| Compound | Space group | Method | Remark | Heat of formation [eV per atom] |
|---|---|---|---|---|
| In2Hf6S | Fm-3m | PBEsol | - | -0.47 |
| Ce3YAg8In4 | Pm-3m | PBEsol | - | -0.30 |
| MgCa2O3 | P-3m1 | r²SCAN+D3(BJ) | - | -3.13 |
| Sr3ZnNb2O9 | P-3m1 | MACE-MPA-0+D3(BJ) (machine-learned potential) | - | -2.89 |
| TaHf4N4 | I4/m | HSE06 | doubtful: it includes the strain energy of another functional's geometry | -1.54 |
| RhPdAu7 | Imm2 | PBEsol | - | 0.03 |
| Ga2Ag2SeTe3 | C2 | PBEsol | - | -0.27 |
| NbZrSe3Te | Pm | PET-OMAD-S (machine-learned potential) | doubtful: it includes the strain energy of another functional's geometry | -0.96 |
| Ga2Te5 | C2/m | BEEF-vdW | - | -0.25 |
| Ti2WO6 | P-31m | r2SCAN | - | -2.82 |
| ZnAuHf4N2 | P-6m2 | BEEF-vdW | doubtful: it includes the strain energy of another functional's geometry | -0.97 |
| Mg5SrSe2S4 | C2 | HSE06 | - | -1.58 |
| Al4RhCoIr | Amm2 | OFR2 | - | -0.76 |
| Ba2AlBiO6 | Fm-3m | SevenNet-l3i5 (machine-learned potential) | - | -2.21 |
| ScSe5 | Cmcm | r²SCAN+D3(BJ) | - | -0.70 |
| In4GaTe3Se2 | R3m | r2SCAN | doubtful: it includes the strain energy of another functional's geometry | -0.40 |
| Sn2TaS3Te2Se | Cm | PET-OMAD-S (machine-learned potential) | doubtful: it includes the strain energy of another functional's geometry | -0.43 |
| Ir6VNb | P-6m2 | r²SCAN+SOC | - | -0.59 |
| TaTiRu4Rh2Al4 | I4mm | MACE-MPA-0 (machine-learned potential) | - | -0.78 |
| Sr4SbBr5 | C2/m | r²SCAN+D3(BJ)-ATM+SOC | doubtful: it includes the strain energy of another functional's geometry | -2.27 |
| TiCoAl | Cmcm | SevenNet-0 (machine-learned potential) | - | -0.65 |
| Ra2TeF2 | I4/mmm | r²SCAN+D3(BJ)-ATM | - | -3.28 |
| Mg4Ba4SiGe3 | Pm | MACE-MPA-0 (machine-learned potential) | - | -0.46 |
| SnCdO3 | R3c | HSE06 | - | -1.43 |